First-principles data

Formula & Symmetry & System & Method & Remark & Work function [eV] & observed \\
\hline
Ni2Zn2Ge & - & (10-10) film, about 14 Å thick (on the ordered crystal's own axes), with Pd for the outermost Ni & DFT-PBEsol & - & 4.5 & - \\
Au6AgIn3 & P21/m & (010) surface, 4.6 Å film & DFT-HSE06 & doubtful & 4.4 & - \\
TiVCrMn (110) surface & P4mm & 10.2 Å thick & DFT-r2SCAN & doubtful: the cells may be in different spin or electronic states, so their differences needn't come from the stated change & 4.6 & - \\
Au3Sn2Bi2 & C2/m & (110) surface, 12.1 Å film & HISS & - & 4.6 & - \\
TaW2Mo (110) surface & Fm-3m & 6.7 Å thick & DFT-HSE06 & - & 4.8 & - \\
Ir3Sn4 & R-3m & (10-11) surface, 3.6 Å film & DFT-r2SCAN & - & 4.4 & - \\
Mn2Ga2Sn (10-10) surface & P-3m1 & 11.3 Å thick & DFT-PBEsol & - & 4.4 & - \\
PrCrO4 (110) surface & I41/amd & 7.7 Å thick & DFT-PBEsol & doubtful: the cell may not be fully relaxed & 4.6 & - \\
D024 ZrPd3 (0001) surface & P63/mmc & 16.1 Å thick & DFT-PBEsol & - & 4.7 & - \\
AuBi2Sb (11-20) surface & R-3m & 10.7 Å thick & DFT-r2SCAN & - & 4.4 & - \\
V3Cr4 (11-20) surface & R3m & 4.0 Å thick & r²SCAN+rVV10 & - & 4.7 & - \\
MnCo4Al5 (110) surface & P4/mmm & 6.0 Å thick & DFT-PBEsol & - & 4.9 & - \\
Ag2Al (001) surface & C2/c & 9.2 Å thick & DFT-r2SCAN & - & 4.6 & - \\
NiSn2 & Pnma & (100) surface, 10.1 Å film & DFT (LDA) & - & 4.5 & - \\
MgNbCo2 & - & (110) thin film, thickness t ≈ 9 Å & DFT-r2SCAN & doubtful & 4.2 & - \\
Li4CuNCl2 (100) surface & Immm & 5.4 Å thick & DFT-r2SCAN & - & 3.4 & - \\
Cu2Al & Cmcm & (001) surface, 4.2 Å film & WC & - & 4.8 & - \\
Mg3Sc4Ru (110) surface & P4/mmm & 11.4 Å thick & BEEF-vdW & - & 3.7 & - \\
Zr3Mn3Ge2Si & - & (10-10) thin film, film thickness ~11 Å, plane indexed on the ordered lattice, Sn replacing the outermost Ge atoms & vdW-DF2 & - & 3.7 & - \\
Hf2VS3Se3 & Cm & two-dimensional structure, layer count 2 & DFT (LDA) & - & 6.0 & - \\
V2MoMn & Fm-3m & (110) surface, 6.2 Å film & PBEsol+SOC & - & 4.8 & - \\
SbSe & C2/m & two-dimensional structure, layer count 2 & rev-vdW-DF2 & doubtful & 5.1 & - \\
Pd4Au3Al (100) surface & I4/mmm & 4.1 Å thick & DFT-HSE06 & - & 5.1 & - \\
AsSeCl & - & neutral As vacancy in a sheet, 36-atom cell & DFT-PBEsol & doubtful & 5.6 & - \\
TaMo2N3 & P-31m & (10-10) surface, 12.9 Å film & HSEsol & - & 3.8 & - \\
SbTeSe (100) surface & C2/m & 18.8 Å thick & MS2 & - & 5.4 & - \\
VMo4Ge3 & I4/mcm & (101) surface, 10.9 Å film & DFT-HSE06 & - & 4.3 & - \\
Fe2Co & P-3m1 & (10-10) surface, 6.9 Å film & DFT-HSE06 & - & 4.2 & - \\
Zr2Ti2N3 & C2/m & (110) surface, 9.0 Å film & DFT-HSE06 & - & 3.1 & - \\
Sb2Te3 (100) surface & Fdd2 & 9.9 Å thick & DFT-PBEsol & - & 4.5 & Sb2Te3 (R-3m): work function 4.45 eV (bulk material) \\
Au5Ag4In2 (010) surface & Pbam & 9.3 Å thick & DFT-r2SCAN & - & 4.5 & - \\
ZnAl3 (110) surface & P4/mmm & 4.0 Å thick & DFT-HSE06 & - & 4.4 & - \\